DFT results

We ran HSE06 on Mg2PbP2 (P-3m1) and found that its theoretical minimum direct band gap is 1.20 eV.